First-principles data

Compound & Symmetry & System & Method & Remark & Result & experimental value \\
\hline
CdMnS2 (cadmium manganese sulfide) & Cm, No. 8 & (100) biaxial strain, ε = -0.5% & DFT-PBEsol & - & largest spin moment on one atom 4.081 μB; energy relative to the unstrained cell 0.364 meV/atom; mean in-plane stress, positive in tension -0.468 GPa & - \\
Sr-Sc-Pt-Ga compound SrScPt2Ga2 & P-3m1, No. 164 & - & vdW-DF2 & - & volume 22.5 Å³ per atom & - \\
RuPd2NiSi4 (ruthenium palladium nickel silicide) & Pm, No. 6 & - & r2SCAN+rVV10 & - & density of states within about 0.2 eV of the Fermi level 0.215 states/eV per atom & - \\
Nb-Co-Pt compound NbCo4Pt & F-43m, No. 216 & - & DFT (r2SCAN) & doubtful & shear modulus (Hill average) 84.12 GPa; Young's modulus (Hill average) 224.3 GPa; elastic constant C11 330.2 GPa; elastic constant C12 171.3 GPa; elastic constant C44 87.40 GPa; Poisson's ratio (Hill average) 0.333 & - \\
CaAlCl5 (calcium aluminum chloride) & C2/c, No. 15 & - & DFT (r2SCAN) & - & mean distance from the Al site to its 6 nearest neighbours 2.330 Å & - \\
Cd6S5Te & R3, No. 146 & uniaxially strained by +1% along [1-100], zero transverse strain & DFT-PBEsol & - & electron effective mass 0.10 electron masses & - \\
BaCrSe3 & Pm-3m & on the lattice of BaMoSe3 & PBEsol+DMFT & - & largest lasting moment of a d shell in the paramagnet 3.182 μB; largest instantaneous moment of a d shell 3.423 μB & - \\
SbIn3S4Te2 & Cm, No. 8 & - & hybrid DFT (HSE06) & - & computed band gap 2.29 eV & - \\
ε-Bi2O3 & Pccn, No. 56 & uniaxially strained by +2% along [100], zero transverse strain & hybrid DFT (HSE06) & - & computed smallest direct gap 3.241 eV; median energy of the optical transitions 7.052 eV & unstrained Bi2O3 (β, tetragonal, P-421c): band gap 2.58 eV \\
C17H22O5S & P1 & at 6 GPa & DFT (LDA) & doubtful & electron effective mass 9.01 electron masses & - \\
Au-Ni-Sn compound AuNiSn & P-62m, No. 189 & (11-20) biaxial strain, ε = +1.6% & DFT (LDA) & - & computed band gap 0.00 eV & - \\
D03 GaMn3 & - & - & DFT (r2SCAN) & not the ground state & bulk modulus 115 GPa & - \\
Sr2Ca2SbBiO & I4mm & - & hybrid DFT (HSE06) & - & computed band gap 1.41 eV & - \\
Sr2SnO4 (strontium tin oxide) & P21/c, No. 14 & - & hybrid DFT (HSE06) & - & formation energy -2.37 eV per atom & - \\
Hg2Zn2SeTe3 & P3m1, No. 156 & - & MACE-MPA-0 (machine-learned potential) & - & elastic constant C44 14.37 GPa; Poisson's ratio (Hill average) 0.324; longitudinal speed of sound in a polycrystal 3.111 km/s; transverse speed of sound in a polycrystal 1.588 km/s; elastic Debye temperature 167.1 K & - \\
C7H7N5O2S & P-1 & at 6 GPa & HSE06+D3(BJ) & - & computed band gap 4.42 eV & - \\